Simulation summary

ωB97M-V//r2SCAN+rVV10 gives the reaction [C4H10O3P]* + Mo(cht)(CO)3 → [C4H10O3P]Mo(cht)(CO)2* + CO (Mo(cht)(CO)3 = tricarbonyl(cycloheptatriene)molybdenum) at a full inhibitor layer of butylphosphonic acid (bound by BuPO3H2 + OH* → PC4H10O3* + H2O; 5.4 per nm²), less one molecule per cell, on amorphous Al₂O₃ with 7.2×10¹⁴ OH/cm² (surface cell area 1.11 nm²) (remark: not checked against measurements; one patch of a glass that a learned potential made; the reference layer relaxed to a lower form; the slab has a lower form) an energy of the adsorbed products relative to the separated reactants of 0.89 eV.

optB88-vdW//rev-vdW-DF2 gives the elementary step Al(C₂H₅)I* → AlI* + C₂H₅* on Al-terminated γ-phase TiAl(110) (remark: this method puts whole depositions too far uphill) a ΔE_rxn (species adsorbed separately) of 0.32 eV.

r2SCAN+rVV10 predicts that the etch step *IrO2 + *O → IrO3(g) (the Ir is an adatom, and takes O from the terrace) on Ir(111) with 3.9 O per nm² on its terrace (1.02 nm² cell) (remark: not checked against measurements; the open-shell product is less sure) has a reaction energy including product desorption of 3.88 eV and an energy to desorb the gaseous product of 2.94 eV.

r2SCAN+rVV10//rev-vdW-DF2 predicts that SiHCl₃* dissociation to SiCl₃* + H* at the (321) surface of molybdenum (remark: not checked against measurements) has a ΔE_rxn (species adsorbed separately) of -1.22 eV.

r2SCAN+rVV10//rev-vdW-DF2 gives NCCHO* dissociation to CHCN* + O* at the (111) surface of copper (remark: not checked against measurements) a ΔE_rxn (species adsorbed separately) of -0.37 eV.

r2SCAN+rVV10//rev-vdW-DF2 gives the reaction TiF* + H* → Ti* + HF* on Al-terminated Al3Ti(110) (remark: this method puts whole depositions too far uphill) a ΔE_rxn (species adsorbed separately) of 2.41 eV.

optB88-vdW//r2SCAN+rVV10 predicts that the reaction Ru(tmm)(CO)3 → Ru(tmm)(CO)3* (between the inhibitors; Ru(tmm)(CO)3 = tricarbonyl(trimethylenemethane)ruthenium) at a full inhibitor layer of isopropanol (bound by iPrOH → C3H7O* + ½ H2; 3.8 per nm²) on clean (0001) surface of ruthenium (surface cell area 1.57 nm²) (remark: not checked against measurements; other bonds change too) has an energy of the adsorbed products relative to the separated reactants of -1.33 eV.

rev-vdW-DF2//r2SCAN+rVV10 gives the reaction [C2H3O2]* + Mo(PhEt)2 → [C2H3O2]Mo(PhEt)* + PhEt (Mo(PhEt)2 = bis(ethylbenzene)molybdenum) at a full inhibitor layer of acetic acid (bound by AcOH → C2H3O2* + ½ H2; 7.4 per nm²) on bare W(110) (1.48 nm² cell) (remark: not checked against measurements) an energy of the adsorbed products relative to the separated reactants of 1.46 eV and a ΔEr for non-interacting reactants going to non-interacting products of 1.45 eV.

PBE0-D3(BJ) on r2SCAN+rVV10 geometries gives the reaction Si-N + HF → Si-F + H-N of one molecule with one Si-N bond in amorphous Si2N2O (at one 1.75 Å bond picked as typical, with the attacked Si bonded to 1 O and 3 N, and the leaving N to 3 Si at angles of 87° and 134° to the bond) (remark: the same calculation in r2SCAN+rVV10 missed its lab check on reaction energies; a learned potential made the glass; other bonds change too) an overall reaction energy from the free gas molecule and guest-free glass to the product (negative if downhill) of 0.61 eV.

RPBE//rev-vdW-DF2 gives hydrogen abstraction from CH₃CH₂OH* by hfac* yielding CH₃CH₂O* and Hhfac* on the (111) face of rhodium (Hhfac: hexafluoroacetylacetone (enol), hfac: hexafluoroacetylacetonate) (remark: not checked against measurements) a ΔE_rxn (species adsorbed separately) of -0.01 eV.

r2SCAN+rVV10//rev-vdW-DF2 predicts that SiBr₃I_ads → SiBr₃_ads + I_ads on silicon-terminated tetragonal WSi₂(112) (remark: not checked against measurements; an adsorbate has partly split) has a ΔE_rxn (species adsorbed separately) of -1.53 eV.

optB88-vdW//rev-vdW-DF2 gives the reaction Al(N(CH3)2)(Cp)* → Al(N(CH3)2)* + (Cp)* on Al-terminated θ-CuAl2(001) (remark: this method puts whole depositions too far uphill) a ΔE_rxn (species adsorbed separately) of 0.32 eV.

HSE06-D3(BJ)//r2SCAN+rVV10 gives the reaction O-H* + Hf(NEtMe)4 → O-Hf(NEtMe)3* + HNEtMe (Hf(NEtMe)4 = tetrakis(ethylmethylamido)hafnium) at a full inhibitor layer of acetic acid (bound by AcOH + OH* → C2H3O2* + H2O; 3.4 per nm²) on amorphous SiO₂ with 4.1×10¹⁴ OH/cm² (surface cell area 1.45 nm²) (remark: not checked against measurements; one patch of a glass that a learned potential made; the slab has a lower form) an energy of the adsorbed products relative to the separated reactants of -0.91 eV and a ΔEr for non-interacting reactants going to non-interacting products of -1.02 eV.

r2SCAN+rVV10 predicts that the reaction MoCl5 → MoCl4* + Cl* at a full inhibitor layer of acetic acid (bound by AcOH + OH* → C2H3O2* + H2O; 5.7 per nm²), less one molecule per cell, on wurtzite CoO(0001) with 5.7 bridging OH per nm² (a model of native cobalt oxide) (surface cell area 1.40 nm²) (remark: not checked against measurements; in the adsorbed product the ligand only bridges to the surface; other bonds change too) has an energy of the adsorbed products relative to the separated reactants of -3.15 eV.

rev-vdW-DF2 predicts that CH₃CHCH₂* → CH₃CHCH* + H* on the Si-terminated NbSi₂(101̄2) surface (remark: not checked against measurements) has a ΔE_rxn (species adsorbed separately) of -0.26 eV.

RPBE//rev-vdW-DF2 predicts that the reaction cyclo[C(CHCH3)CHCHCHCH]* → cyclo[C(CHCH2)CHCHCHCH]* + H* on Si-terminated IrSi(011) (axes b < a < c) (remark: not checked against measurements) has a ΔE_rxn (species adsorbed separately) of 0.51 eV.

optB88-vdW//rev-vdW-DF2 gives CH₃NHC* dissociation to CH₃NC* + H* at the (111) surface of nickel (remark: not checked against measurements) a ΔE_rxn (species adsorbed separately) of 0.06 eV.

optB88-vdW//r2SCAN+rVV10 predicts that the reaction Hf(NMe2)4 → HfC8H24N4(H)* (in which the surface's O-H bond parts, with what it took from the surface in brackets; Hf(NMe2)4 = tetrakis(dimethylamido)hafnium) at a full inhibitor layer of benzenethiol (bound by PhSH + OH* → C6H5S* + H2O; 4.2 per nm²), less one molecule per cell, on amorphous HfO₂ with 6.7×10¹⁴ OH/cm² (surface cell area 1.19 nm²) (remark: not checked against measurements; one patch of a glass that a learned potential made) has an energy of the adsorbed products relative to the separated reactants of -1.90 eV.

rev-vdW-DF2//r2SCAN+rVV10 gives the etch step (*Si)GeF3 + *Si-F → *Si + *Si + GeF4(g) (GeF4 leaving, with a neighbour's F; once the site has reacted with 2 F2; Ge in place of the reacting Si atom) on silicon (100)-(2×1) with a single fluorine on each dimer atom (1.18 nm² supercell) (remark: not checked against measurements) a surface reaction energy before product desorption of 1.78 eV.

r2SCAN+rVV10//rev-vdW-DF2 predicts that the reaction CNH2* → CNH* + H* on Al/Co-terminated CoAl(110) (remark: not checked against measurements; the slab's lower magnetic state isn't used) has a ΔE_rxn (species adsorbed separately) of -0.11 eV.

HSE06-D3(BJ)//r2SCAN+rVV10 predicts that the reaction O-H* + HfCp(OMe)3 → O-Hf(C5H5)(OMe)2* + MeOH (HfCp(OMe)3 = (cyclopentadienyl)trimethoxohafnium) on β-Si₃N₄(0001) surface with OH and NH densities of 6.0 and 6.0 nm⁻², respectively (surface cell area 1.50 nm²) (remark: not checked against measurements; the slab has a lower form) has an energy of the adsorbed products relative to the separated reactants of -1.63 eV, a ΔEr for non-interacting reactants going to non-interacting products of -1.08 eV and a ΔE_des (gaseous product) of 0.55 eV.

RPBE//rev-vdW-DF2 gives chlorine transfer to the surface (SiH₂Cl₂* → SiH₂Cl* + Cl*) on Si-terminated C54-TiSi₂(111) with an initial Br adatom density of 8.8 nm⁻² (supercell area of 1.36 nm²) (remark: not checked against measurements; the surface itself rearranges; the layer rearranges into a lower form than its reference; an adsorbed state may be short-lived; the layer has a lower arrangement that the search missed; the search may have missed a lower arrangement of the layer; may include a further rebuilding of the surface; the layer is metastable) a ΔE_rxn (species adsorbed separately) of 1.45 eV.

rev-vdW-DF2 on r2SCAN+rVV10 geometries gives the reaction Si-O + HCl → Si-Cl + H-O of one molecule with one Si-O bond in hydrogen-free a-SiOC containing 9 at.% carbon (Si₄₂C₁₀O₆₄ cell) (minimum over the sampled bonds of this type) (remark: the same calculation in r2SCAN+rVV10 missed its lab check on reaction energies; the glass is a bond-switching model) an overall reaction energy from the free gas molecule and guest-free glass to the product (negative if downhill) of -0.71 eV.

optB88-vdW//rev-vdW-DF2 gives the elementary reaction *Al(Me-amd)(C₂H₅)₂ → *Al(Me-amd)(C₂H₅) + *C₂H₅ on IrAl(110) (Al/Ir termination) (Me-amd: N,N'-dimethylacetamidinate) (remark: this method puts whole depositions too far uphill) a ΔE_rxn (species adsorbed separately) of -0.37 eV.

rev-vdW-DF2 gives the reaction Ti(Cp)* + H* → Ti* + CpH* on N/Ti-terminated TiN(100) (remark: this method puts whole depositions too far uphill) a ΔE_rxn (species adsorbed separately) of 1.95 eV.

optB88-vdW//rev-vdW-DF2 gives the dissociation step *CCHCHCC → *CHCHCC + *C on the (110) facet of RhAl terminated by both Al and Rh (remark: not checked against measurements) a ΔE_rxn (species adsorbed separately) of 1.32 eV.